Within r2SCAN+rVV10, SiMe3(NHSiMe3) adsorbed on Si(111), with one Cl on each top Si atom (molecular adsorption, coverage 0.87 nm⁻²) (remark: not checked against measurements) is found to have a ΔE_ads (negative means binding) of -0.45 eV.

Within LDA, antipolar orthorhombic (Pbca) Hf0.5Zr0.5O2 with Mg on 6.25% of the cation sites and Nb on 12.5% of the cation sites (stress-free, one quasi-random Hf13Zr13Nb4Mg2O64 cell) (remark: not checked against measurements) is found to have a smallest pseudocubic lattice constant of 4.941 Å, an intermediate pseudo-cubic cell parameter of 4.997 Å and a largest pseudocubic lattice parameter of 5.170 Å.

Within PBEsol ΔSCF on r2SCAN+rVV10 geometries, an O atom (in C8H10O2Ru; bonded to C) of the adsorbed product of the step Ru(dmbd)(CO)3 → Ru(dmbd)(CO)2* + CO (dmbd = 2,3-dimethylbutadiene) on OH-terminated m-HfO2(-111) (terminal OH: 2.3 nm⁻², bridging OH: 2.3 nm⁻²) (areal coverage of 0.76 per square nanometer) (remark: its lab check passed, but had no case like this; the product may have lower forms) is found to have a BE(O 1s) relative to E_vac of the surface prior to adsorption (single-line experimental calibration) of 538.11 eV and an O 1s binding energy shift relative to the substrate peak of 2.76 eV.

Within PBEsol ΔSCF on r2SCAN+rVV10 geometries, a C atom (bonded to 3 H and C; one of 2 alike) of intact adsorbed acetylacetone (enol) on hydroxylated h-La2O3(0001) with 10.0 OH nm⁻² (areal coverage of 0.83 per square nanometer) (remark: its lab check passed, but had no case like this; one of several forms of this termination; the surface is metastable, as it has a lower form; at best metastable, as a reacted form is lower; a bond of the surface opens; a little less sure, as it converged slowly) is found to have a BE(C 1s) relative to E_vac of the surface prior to adsorption (single-line experimental calibration) of 288.62 eV.